Simulation summary

[r2SCAN+U] F11 Li1 O1 V4 (space group P1, triclinic): net moment = 0.47 μB/atom
[r2SCANh] Na1 S2 Tl1 (space group R-3m, rhombohedral): calculated least direct gap = 1.79 eV, calculated band gap with spin-orbit coupling = 1.61 eV, density = 5.48 g/cm³, energy above competing phases = 18 meV/atom